DFT results

| compound | symmetry | system | method | remark | result | lab value |
|---|---|---|---|---|---|---|
| HfZrSi2O8 | I-4m2 | Al dopant on a Si site (site 1 of 2), 1 in 6 | GGA-PBE | - | unit-cell parameter a 6.658 Å; unit cell dimension c 6.073 Å; mean dopant–neighbour distance over the 4 closest atoms 1.742 Å; lattice volume change on a per-atom basis 1.190 % | - |
| Zn3In2S6 | P3m1 | Al substituting for Zn (site 3 of 3), 1 in 9 | r²SCAN+D3(BJ) | - | unit-cell parameter a 3.851 Å; unit cell dimension c 18.38 Å; mean dopant–neighbour distance over the 4 closest atoms 2.281 Å; lattice volume change on a per-atom basis 1.031 % | - |
| CdI2-type FeI2 | - | - | rVV10 | - | unit-cell parameter a 4.039 Å; unit cell dimension c 6.693 Å | a = 4.04, c = 6.75 Å (CdI2 type) |
| tetragonal ZrOS | P4/nmm | - | r2SCAN meta-GGA | - | unit-cell parameter a 3.601 Å; unit cell dimension c 6.376 Å | - |
| MnS | Fm-3m | - | GGA-PBEsol | not the ground state | unit-cell parameter a 4.950 Å; density ρ 4.764 g/cm^3; mean nearest-neighbour distance 2.475 Å; shortest interatomic contact 2.475 Å | a = 5.223 Å (α, rock-salt (B1), above the Neel temperature); MnS (α, Fm-3m): density = 4.053 g/cm³ (299 K, synthetic, X-ray lattice constant) |
| fluorite-type SrCl2 | - | S dopant on a Cl site, 1 in 16 | r2SCAN meta-GGA | - | unit-cell parameter a 7.002 Å; mean dopant–neighbour distance over the 4 closest atoms 3.049 Å; lattice volume change on a per-atom basis 0.390 % | - |
| Pt2GeSi | P2_1/m | - | GGA-PBE | - | unit-cell parameter a 5.733 Å; lattice constant b 3.669 Å; unit cell dimension c 6.127 Å; density ρ 12.65 g/cm^3; mean nearest-neighbour distance 2.458 Å; cell angle beta (conventional cell) 90.34 deg | - |
| Mg2Pb | Fm-3m | - | r2SCAN meta-GGA | - | unit-cell parameter a 6.823 Å | a = 6.836 Å (300 K) |